compound; space group; system; theory; remark; result
alpha-quartz silicon dioxide; -; chromium atom occupying a silicon lattice site, total magnetization (μB): 1 for q = +1, 2 for q = 0; HISS + one-dimensional multiphonon theory with HSE06 coupling; "depends on where the coupling is taken; such values missed their lab check badly, and real capture can be far faster"; direct MPE hole capture cross section at 300 K (initial charge 0) 2.8e-16 cm²
monoclinic hafnium dioxide; -; fluorine in an interstitial position, total spin moment of 2 μB in the +1 charge state and 1 μB in the 0 charge state, with a metastable structure in the 0 charge state; r2SCAN + one-dimensional multiphonon theory with HSE06 coupling; "the same atoms are lower as another defect; one charge would lose its carrier to a band; the host also self-traps holes; from an extrapolated curve; near or past the s-wave limit, so it only shows fast capture; such values missed their lab check badly, and real capture can be far faster"; direct MPE hole capture cross section at 300 K (initial charge 0) 1.8e-18 cm²
4H-silicon carbide; #186; missing carbon atom, at the k site of C, total magnetic moment 1 μ_B for q = -1 and 0 μ_B for q = -2; HSE06 + one-dimensional multiphonon theory; "one charge is never the lowest (negative U); this level is far from its measurements; depends on where the coupling is taken; such values missed their lab check badly, and real capture can be far faster"; "direct multiphonon-emission cross section for conduction-band electron capture at 300 K, q = -1 3.7e-19 cm²; direct multiphonon-emission cross section for conduction-band electron capture at 150 K, q = -1 7.2e-20 cm²; direct multiphonon-emission cross section for conduction-band electron capture at 450 K, q = -1 7.3e-19 cm²; nonradiative electron capture coefficient at 300 K, direct multiphonon emission, for a center initially in charge state -1 7.3e-12 cm³/s; activation energy of the electron capture cross-section near 300 K, charge state -1 0.05 eV"
β-silicon nitride; -; germanium atom occupying a silicon lattice site, total magnetization (μB): 0 for q = 0, 1 for q = -1; DD-r2SCAN + one-dimensional multiphonon theory with HSE06 coupling; "one charge is never the lowest (negative U); the carrier changes its orbital on the way; from an extrapolated curve; such values missed their lab check badly, and real capture can be far faster"; direct multiphonon-emission cross section for conduction-band electron capture at 300 K, q = 0 1.8e-15 cm²
wurtzite GaN; P63mc; interstitial W, net spin 2 μB at charge +2 and 1 μB at charge +1, in a metastable form at charge +1; HSE06 + one-dimensional multiphonon theory; "near or past the s-wave limit, so it only shows fast capture; such values missed their lab check badly, and real capture can be far faster"; "direct multiphonon-emission cross section for conduction-band electron capture at 300 K, q = +2 7.2e-13 cm²; direct multiphonon-emission cross section for conduction-band electron capture at 150 K, q = +2 1.6e-12 cm²; direct multiphonon-emission cross section for conduction-band electron capture at 450 K, q = +2 4.3e-13 cm²; nonradiative electron capture coefficient at 300 K, direct multiphonon emission, for a center initially in charge state +2 1.9e-05 cm³/s; activation energy of the electron capture cross-section near 300 K, charge state +2 -0.03 eV"
diamond cubic Si; Fd-3m; Pt on Si's site, net spin 1 μB at charge +1 and 0 μB at charge 0; r2SCAN + one-dimensional multiphonon theory with HSE06 coupling; "the spin is unsure; the carrier changes its orbital on the way; from an extrapolated curve; such values missed their lab check badly, and real capture can be far faster"; direct MPE hole capture cross section at 300 K (initial charge 0) 6.5e-15 cm²